* α-cristobalite SiO2(101) surface with 4.9 single silanol groups/nm², reaction O-W(NtBu)2(NMe2)* + NH3 → O-W(NtBu)2(NH2)* + HNMe2 (co-reactant's ligand exchange; following O-H* + W(NtBu)2(NMe2)2 → O-W(NtBu)2(NMe2)* + HNMe2; the grafted W is bonded to one O of the surface), lateral cell size 1.63 nm²: r2SCAN+rVV10 outward dipole of the supercell after the reaction and removal of any gaseous by-product, minus that of the pre-reaction surface 0.13 e Å